Compound  Case  Functional  Remark  Result
SiH<sub>3</sub>(NiPr<sub>2</sub>) on the (0001) face of low-quartz SiO<sub>2</sub> bearing 9.7 geminal silanol groups per nm²  molecular adsorbate, areal density 0.70 nm⁻²  RPBE-D3//r2SCAN+rVV10  the same calculation in r2SCAN+rVV10 missed its lab check  adsorption energy, negative when adsorption is favourable -0.60 eV
N<sub>2</sub> bound to hydroxylated monoclinic HfO<sub>2</sub>(-111), areal OH densities: terminal 2.3/nm², bridging 2.3/nm²  molecular adsorbate, areal density 0.76 nm⁻²  RPBE-D3//r2SCAN+rVV10  not checked against measurements  adsorption energy, negative when adsorption is favourable -0.23 eV
Mo(321) with adsorbed HF  -  r2SCAN+rVV10//rev-vdW-DF2  the same calculation in rev-vdW-DF2 missed its lab check  surface binding energy of the adsorbate, E<sub>b</sub> (negative if bound) -0.67 eV
PF5 adsorbed on hydroxylated α-Al2O3(0001), with 15.3 bridging OH per nm²  coverage 0.73 per nm², intact  rev-vdW-DF2//r2SCAN+rVV10  not checked against measurements; at best metastable, as a reacted form is lower in r2SCAN+rVV10; a bond of the surface opens  adsorption energy, negative when adsorption is favourable -1.08 eV
Co(CO)3(NO) adsorbed on Si(100)-(2×1), with one OH and one H on each dimer, and every OH on the same side of the row  coverage 0.85 per nm², intact  ωB97M-V//r2SCAN+rVV10  not checked against measurements; at best metastable, as a reacted form is lower in r2SCAN+rVV10  adsorption energy, negative when adsorption is favourable -0.40 eV